[ωB97M-V/SMD//B3LYP-D4] the transition state in the aqueous cleavage of the Sn-O bond of Sn(OH)3-OSn(OH)2CH3 (a cluster model of a tin-oxo resist) by acid hydrolysis with H3O⁺, 3 further explicit waters, etchant at 1 mol/L, hydrolysis; at this point: Sn-O breaks: Sn–O(leaving group) Wiberg bond index = 0.03
[B3LYP-D4/C-PCM with 12 explicit outer waters] aqueous [Ru(C10H12N2O8)(OH)]²⁻, octahedral, doublet, ligand bound by 2 amine N and 3 carboxyl O; ligand, in any protonation state: ethylenediaminetetraacetate: average bond distance between Ru and the carboxyl O of the ligand = 2.056 angstrom, average distance from ruthenium to the coordinated amino nitrogen = 2.117 angstrom, average ruthenium–hydroxide bond distance = 1.991 angstrom, number of solute–H···OH₂ hydrogen bonds to the outer waters = 1, count of accepted hydrogen bonds from outer-sphere water = 11